Calculated properties

| Crystal | Space group | System | Method | Work function [eV] |
|---|---|---|---|---|
| tetragonal calcium nickel germanide (CaNi<sub>5</sub>Ge<sub>3</sub>) | P4/mbm, no. 127 | (001) facet, Ca-terminated, with Ge beneath | r2SCAN | 2.4 |
| tetragonal calcium copper phosphide (CaCu<sub>4</sub>P<sub>2</sub>) | P4<sub>2</sub>/mnm, no. 136 | (110) facet, Ca<sub>2</sub>P<sub>2</sub>-terminated, with 2 Cu beneath | r2SCAN | 3.0 |
| monoclinic Y<sub>2</sub>Pt<sub>6</sub>Al intermetallic | C2/m, no. 12 | (001) facet, terminated by 3 Pt, with Y beneath | r2SCAN | 4.6 |
| half-Heusler CaAuBi(111) surface | - | Bi-terminated, with Au beneath | r2SCAN+rVV10 | 5.0 |